Computed values

Crystal  Symmetry  Functional  Polycrystalline shear modulus in the Voigt-Reuss-Hill approximation [GPa]  Aggregate Young's modulus Y (VRH) [GPa]  C11 [GPa]  C12 [GPa]  C13 [GPa]  C33 [GPa]
Pb3SnTi2O9  P4mm  MACE-MPA-0 (machine-learned potential)  33.62  86.84  168.3  86.21  49.80  54.45
Sn7Si  P3m1  GFN1-xTB (tight binding)  17.73  48.23  83.87  49.74  37.72  99.80